Computed values

We ran r2SCAN meta-GGA on the Pd6CuAl2(100) surface (No. 69) (6.0 Å thick layer) and found that its work function Φ is 4.74 eV.